Simulation summary

Compound & Case & Method & Remark & Result \\
\hline
initially bare anatase TiO$_2$(001) surface at an adsorbed HBr coverage of 5.5 nm⁻² & reaction HBr(g) → HBr(surface, split or whole), 1.28 nm² cell & r2SCAN+rVV10 & not checked against measurements; a rebuilt layer, which a real surface needn't reach; the starting surface has a lower form & avg. reaction energy, zero to current coverage -1.57 eV; incremental reaction energy, averaged from 3.1 per nm² up to this coverage -1.04 eV \\
W(110) + 10.6 Br/nm² (adsorbed on the bare surface) & reaction 1/2 Br2(g) → Br(surface), 0.85 nm² cell & r2SCAN+rVV10 & this method missed its lab check & avg. reaction energy, zero to current coverage -2.16 eV; incremental reaction energy, averaged from 7.1 per nm² up to this coverage -1.09 eV \\